## YNi4In [F-43m, cubic]
HSE06 results
computed bandgap: 0.00 eV

## ordered Sn0.375Ge0.375Si0.25 [R3m, rhombohedral]
PET-OMAD-S (machine-learned potential) results
bulk elastic modulus: 55 GPa

## Sc2PbSnO6 [R3, rhombohedral], +3% biaxial strain parallel to (0001), zero out-of-plane strain
SevenNet-l3i5 (machine-learned potential) results
E(ε) − E(0): 25.02 meV/atom
average in-plane stress (σ_xx + σ_yy)/2 (tensile > 0): 9.396 GPa

## KLiPdF6 [P312, trigonal]
r²SCAN results
ρ_calc: 3.261 g cm⁻³
average nearest-neighbor distance: 2.010 angstrom
a-axis lattice constant: 5.184 angstrom
lattice parameter c: 5.830 angstrom
average K-site bond length (6 nearest neighbors): 2.629 angstrom

## YLu2F3Br6 [C2/m], -1% uniaxial strain along [001]
optB88-vdW results
computed bandgap: 3.35 eV

## Ba2V2Se2OF2 [I4/mmm], +1.5% uniaxial strain along [100], other dimensions held
PBEsol+DMFT results
remark: not the ground state
computed bandgap: 1.66 eV

## Nb5Ga [P2/m, monoclinic], [100] axis strained uniaxially by -1.5%
MACE-MPA-0 (machine-learned potential) results
lowest ω_opt(Γ) (< 0 if imaginary): 94.63 cm-1

## thortveitite (Sc2Si2O7), external pressure of 12 GPa
HSE06 results
computed bandgap: 6.66 eV

## Li3CoNi5Ge3 [Imm2]
PET-OMat-S (machine-learned potential) results
formation enthalpy: -0.35 eV per atom

## Pb3Sn2Se4Te [R3m]
r²SCAN results
a-axis lattice constant: 4.374 angstrom
lattice parameter c: 53.59 angstrom
ρ_calc: 7.309 g cm⁻³

## Ba2SeF2 [I4/mmm, tetragonal]
r²SCAN results
formation enthalpy: -3.45 eV per atom

## Rb2GeCl2Br4 [C2/m, monoclinic]
PET-MAD-S 1.6+D3(BJ) (machine-learned potential) results
remark: doubtful
VRH shear modulus G: 9.49 GPa
Hill-averaged Young's modulus: 24.08 GPa
polycrystalline Poisson's ratio ν (Hill average): 0.269
polycrystalline P-wave velocity: 2.756 km/s
isotropic aggregate V_S: 1.550 km/s
θ_D from the mean sound velocity: 165.9 K

## InSb-I, [110] axis strained uniaxially by +3.6%
PET-MAD-S 1.6 (machine-learned potential) results
lowest ω_opt(Γ) (< 0 if imaginary): 168.2 cm-1

## NaO3 [P21], +1% uniaxial strain along [001], other dimensions held
HSE06 results
remark: doubtful: it relaxed to a cell whose proportions differ from the given one's by over 8%
computed bandgap: 0.00 eV

## Ba2TlTaO6 [Fm-3m, cubic], [001] axis strained uniaxially by -0.8%
HSE06 results
remark: without LO-TO splitting
highest-frequency Γ mode without LO–TO splitting: 827 cm-1

## VPt2S6 [C2/m]
rVV10 results
N(E) within ~0.2 eV of E_F: 0.467 states/eV per atom
spin polarization around the Fermi energy: 91.66 %
maximum site-projected spin moment: 1.065 Bohr magnetons